First-principles data

Formula	Space group	System	Method	Remark	Overall reaction energy per atom removed [eV]
bulk Al2O3	R-3c	etch reaction 1/2 Al2O3(s) + 3 HCl(g) + CO(g) → AlCl3(CO)(g) + 1.5 H2O(g)	r2SCAN+rVV10	-	0.92
bulk ZnO	P63mc	etch reaction ZnO(s) + 2 Hacac(g) → Zn(acac)2(g) + H2O(g)	HSE06-D3(BJ)//r2SCAN+rVV10	only r2SCAN+rVV10 has a lab check's verdict	0.34